First-principles data

Q: What does DFT-r2SCAN give for La₂Rh₃CuSn₄ in P-4m2?
A: The Cu NQCC (absolute value) is 7.07 MHz and the highest-frequency Cu NQR line is 3.53 MHz.

Task: estimate the DFT-r2SCAN result for the 99Ru Mössbauer parameters of Ru₂NbIn in Fm-3m.
Answer: δ(Ru) relative to metallic Ru -0.43 mm/s and nuclear quadrupole coupling constant of ruthenium 0.00 mm/s

Q: What does DFT-r2SCAN give for Sc₅TiIn₆ in Immm?
A: The atomic volume is 22 A^3/atom.

Q: What does r2SCAN+rVV10 give for La₇SbBr₁₂ in R-3?
A: The atomic volume is 35 A^3/atom.